| crystal | symmetry | system | functional | result |
|---|---|---|---|---|
| ZrTaAl | P6_3/mmc | - | PBEsol | atomic volume 18.2 Å³/atom |
| Nb3TiSi2Sn2 | P3m1 | - | r2SCAN | mean density of states in a window of roughly ±0.2 eV centred on EF 0.430 states/eV per atom; G_Hill 61.84 GPa; Hill Young's modulus EH 159.7 GPa; c11 170.1 GPa; c12 95.25 GPa; c13 107.5 GPa |
| TaP | Fm-3m | - | TPSS | mean density of states in a window of roughly ±0.2 eV centred on EF 0.677 states/eV per atom; average Fermi velocity 7.262 10⁵ m/s |
| K2CuCl3 (potassium trichlorocuprate(I)) | I4/mmm | - | WC | theoretical bandgap 1.41 eV |
| Ga6AsBi5 | R3 | - | PBEsol | atomic volume 29.9 Å³/atom |
| POBr3 (phosphoryl tribromide) | Pmn2_1 | - | LDA | theoretical bandgap 3.30 eV |
| SbNi2GaO6 | R3 | - | LDA | highest spin moment of any atom 1.323 μB |
| CaMgGe | P-62m | +0.8% uniaxial strain along [0001] | r2SCAN+D3(BJ) | atomic volume 22.8 Å³/atom |